Calculated properties

crystal & space group & method & interband ε2 (3 eV) & interband ε2 (5 eV) \\
\hline
B3Ir3Pt & R-3, No. 148 & r²SCAN & 12 & 10 \\
BaGaMg2Pt & P4/mmm, No. 123 & r²SCAN & 16 & 4.0 \\